Computed values

HISS gives Ca1 Co1 O8 S2 in C2/m (remark: doubtful) a harmonic average of the effective mass of holes over crystal directions of 5.667 m₀.